DFT results

a-In–Ga–Zn–O with cation ratio In:Ga:Zn = 5:1:3, Zn atom (bonded to 5 O; to 4 O without the defect; 3.44 Å from the defect) at interstitial H (charge -1; as H on metal; nearest metals Zn at 1.7 Å, In at 1.9 Å, Zn at 2.6 Å, In at 3.2 Å and In at 3.3 Å) by LAK on r²SCAN geometries (remark: such values missed their lab check; a learned potential made the glass; usually not the lowest form at this charge; includes a lasting rearrangement of the glass) => ⁶⁷Zn quadrupole coupling constant (C_Q) -18.7 MHz
monoclinic HfO2 (space group P2_1/c), complex formed by S at the O position and S at the O position (S(O)–S(O)), charge -1, spin 1/2, on the O site with 3 Hf at a mean 2.08 Å and the O site with 3 Hf at a mean 2.08 Å, about C1 symmetry, nucleus: Hf with 5 O at 2.08 to 2.38 Å and 2 S at 2.41 to 2.45 Å, with the most spin by PBEsol on HSE06 geometries => Voronoi spin population of the atom 0.223 electrons
a-In–Ga–Zn–O with cation ratio In:Ga:Zn = 3:1:1, O atom (bonded to 1 In, 1 Ga and 1 Zn at 1.92 to 2.06 Å), quenched, defect-free, sample ID 7 by LAK on r²SCAN geometries (remark: such values missed their lab check; a learned potential made the glass) => C_Q(¹⁷O) 4.01 MHz
Ge, complex formed by substitutional C and substitutional N (C(Ge)–N(Ge)), at the measured lattice, charge 0, spin 1/2, about C3v symmetry, nucleus: Ge with 4 Ge at 2.45 Å, 7.51 Å from the atom with the most spin, mean of 3 alike by DD-PBE0 on HSE06 geometries (remark: the isotropic part lacks core polarization) => isotropic hyperfine coupling A_iso of the ⁷³Ge nucleus -1.09 MHz, uniaxial part (A∥ − A_iso)/2 of the Ge-73 hyperfine tensor -0.48 MHz
GaN, complex formed by Zn at the Ga position and an interstitial F atom (Zn(Ga)–F(i)), charge -1, Cs symmetry, local vibrational mode: the 4th highest of 6, mostly of atoms other than the defect's F, in a phonon gap by DFT-r2SCAN => fraction of the mode's kinetic energy on an N atom 2.48 Å from the defect's F (larger fraction of 2 such atoms) 0.37, proportion of the vibrational mode's kinetic energy carried by an N neighbour 2.48 Å away from the F of the defect (lesser share of 2 such neighbours) 0.28, fraction of the mode's kinetic energy on a Zn atom 1.97 Å from the defect's F atom 0.03, fraction of the mode's kinetic energy on a Ga atom 2.18 Å from the defect's F atom 0.02
bixbyite In2O3 (space group Ia-3), Mg on In's site next to Mg on In's site, charge -1, spin 1/2, on the In site with 6 O at a mean 2.18 Å and the In site with 6 O at a mean 2.19 Å, about C1 symmetry by PBEsol on HSE06 geometries (remark: this charge is never the stable one) => spin population summed over all In atoms -0.01 electrons, spin population summed over all Mg atoms -0.01 electrons, spin population summed over all O atoms 1.01 electrons
a free-standing (010) film of 8 cation layers cut from non-polar orthorhombic (Pbcn) ZrO2, indexed on a 5.0 × 5.6 × 5.2 Å cell, bare by HSE06 on r²SCAN+rVV10 geometries (remark: not checked against measurements; the Pbcn crystal isn't quite a minimum; it may have no barrier to the lower form; only metastable; the k-mesh can miss a band edge) => two-surface average ionization energy (IE) 5.21 eV, χ (mean of both faces) 1.25 eV, calculated band gap (counting any surface states) 3.97 eV
a-In–Ga–Zn–O with cation ratio In:Ga:Zn = 5:1:6, O atom (bonded to 3 In; 2.91 Å from the defect) at an O vacancy holding one H (charge -1; as H on metal; the missing O was bonded to 3 In and 1 Ga; nearest metals In at 2.2 Å, In at 2.6 Å, Ga at 2.7 Å, In at 2.8 Å and In at 3.3 Å) by DFT-r2SCAN (remark: such values missed their lab check; a learned potential made the glass; it may ionize in a larger cell; metals trap two of the electrons, and in HSE06 such forms are almost never as stable as charge +1) => C_Q(¹⁷O) 5.48 MHz, EFG asymmetry parameter η 0.53